Computed values

tetragonal Pd2LiF6 (P4_2nm); r2SCAN meta-GGA; net magnetization 0.00 μB/atom